Calculated properties

compound & case & method & remark & change in electron Schottky barrier height on polarization reversal (P away from minus toward the electrode) [eV] \\
\hline
shorted FeCAP made of (001)-oriented Pca21 Hf$_{0.5}$Zr$_{0.5}$O$_{2}$ and (111)-oriented, titanium-terminated TiN electrodes & 8 cation planes thick, ordered alloy, rock-salt TiN strained to fit the film, abrupt single-domain model, polarization counted from cubic fluorite, with 1/6 O removed for each outermost cation at its top interface, at the top electrode & spin-polarized r2SCAN+rVV10 on geometries relaxed without spin & the same calculation in r2SCAN+rVV10 missed its lab check; a band edge is near the Fermi level in r2SCAN+rVV10, so carriers may spill into the film; includes any change in the interface's bonding & 0.48 \\
(001)-oriented ferroelectric PbTiO$_{3}$ film (P4mm) sandwiched between short-circuited TiN(001) electrodes & 16 cation planes thick, ending in TiO2 below and PbO above, rock-salt TiN strained to fit the film, abrupt single-domain model, at the bottom electrode & PBEsol on r2SCAN+rVV10 geometries & the same calculation in r2SCAN+rVV10 missed its lab check; the electrode is strained by up to 8.1%; sensitive to the k-mesh; carriers spilled into the film in r2SCAN+rVV10, so barriers and fields reflect a pinned band edge, not the interface; includes any change in the interface's bonding & 0.29 \\